Q: What does transition-state theory on rev-vdW-DF2//r2SCAN+rVV10 give for the reaction C3H8ClSi* + H2O → SiMe3Cl + OH* at a full inhibitor layer of chlorotrimethylsilane (bound by SiMe3Cl → SiC3H8Cl* + ½ H2; 1.9 per nm²) on bare (0001) face of ruthenium (A = 1.57 nm², P = 10 Pa) (remark: r2SCAN+rVV10 missed its lab check on layers' densities and losses; a barrierless path may exist; some of the layer's molecules broke further as it was packed; the reference surface relaxed to a lower form; the surface rearranged as it relaxed)?
A: The log10(k_rev/s⁻¹) at 250 °C is 3.3 and the log10 of the reaction probability at 250 °C is -11.9.

Task: estimate the transition-state theory on optB88-vdW//r2SCAN+rVV10 result for the reaction MoCl5 → MoCl4* + Cl* at a full inhibitor layer of 1,2,4-triazole (bound by triazole → C2H2N3* + ½ H2; 5.6 per nm²), less one molecule per cell, on clean TiN(100) surface (A = 1.78 nm², P = 10 Pa) (remark: not checked against measurements; from a constrained structure, not a true saddle; with estimated vibrations).
Answer: log10(k_rev/s⁻¹) at 400 °C 12.1 and log10 of the site-normalised forward rate (s⁻¹) at 400 °C, reverse step neglected 4.1

Q: What does transition-state theory on r2SCAN+rVV10 give for the reaction [CH3O3S]* + HfCp(NMe2)3 → NMe2* + [CH3O3S]Hf(C5H5)(NMe2)2* (HfCp(NMe2)3 = (cyclopentadienyl)tris(dimethylamido)hafnium) at a full inhibitor layer of methanesulfonic acid (bound by MeSO3H + OH* → CH3SO3* + H2O; 4.2 per nm²) on a-HfO2 (6.7 OH/nm²) (A = 1.19 nm², P = 10 Pa) (remark: not checked against measurements; from a constrained structure, not a true saddle; in the adsorbed product the ligand only bridges to the surface; one patch of a glass that a learned potential made; other bonds change too; with estimated vibrations)?
A: The log10(k_rev/s⁻¹) at 250 °C is -1.9.

Q: What does transition-state theory on rev-vdW-DF2//r2SCAN+rVV10 give for the reaction MoO2(acac)2 → C10H13MoO6* + H* (by C-H scission; MoO2(acac)2 = bis(acetylacetonato)dioxomolybdenum) at a full inhibitor layer of butanethiol (bound by BuSH → C4H9S* + ½ H2; 5.9 per nm²), less one molecule per cell, on bare (110) face of molybdenum (A = 1.54 nm², P = 10 Pa) (remark: not checked against measurements; a product has no bond to the surface, and might desorb; an unconfirmed saddle; with estimated vibrations)?
A: The log10(k_rev/s⁻¹) at 250 °C is 5.7.

Q: What does transition-state theory on optB88-vdW//r2SCAN+rVV10 give for the reaction O-H* + Hf(NMe2)4 → O-Hf(NMe2)3* + HNMe2 (Hf(NMe2)4 = tetrakis(dimethylamido)hafnium) at a full inhibitor layer of 1,2,4-triazole (bound by triazole + OH* → C2H2N3* + H2O; 3.4 per nm²), less one molecule per cell, on a-SiO2 (4.1 OH/nm²) (A = 1.45 nm², P = 10 Pa) (remark: not checked against measurements; from a constrained structure, not a true saddle; one patch of a glass that a learned potential made; the slab has a lower form; with estimated vibrations)?
A: The log10(k_rev/s⁻¹) at 250 °C is 11.6 and the log10 of the reaction probability at 250 °C is 0.0.

Q: What does transition-state theory on rev-vdW-DF2//r2SCAN+rVV10 give for the reaction Hf(MeCp)2Me(OMe) → Hf(MeCp)2(OMe)* + Me* (Hf(MeCp)2Me(OMe) = methoxo(methyl)bis(methylcyclopentadienyl)hafnium) at a full inhibitor layer of trimethoxy(propyl)silane (bound by Si(nPr)(OMe)3 → SiC5H13O2* + CH2O* + ½ H2; 2.0 per nm²), less one molecule per cell, on bare (110) face of tungsten (A = 1.48 nm², P = 10 Pa) (remark: not checked against measurements; from a constrained structure, not a true saddle; other bonds change too; the reference layer relaxed to a lower form; with estimated vibrations)?
A: The log10(k_rev/s⁻¹) at 250 °C is 10.3.

Task: estimate the transition-state theory on rev-vdW-DF2//r2SCAN+rVV10 result for the reaction C6H4N3* + H2 → benzotriazole + H* at a full inhibitor layer of benzotriazole (bound by benzotriazole → C6H4N3* + ½ H2; 4.7 per nm²) on bare (111) face of copper (A = 1.48 nm², P = 10 Pa) (remark: r2SCAN+rVV10 missed its lab check on layers' densities and losses).
Answer: log10(k_rev/s⁻¹) at 250 °C 5.3 and log10 of the reaction probability at 250 °C -8.2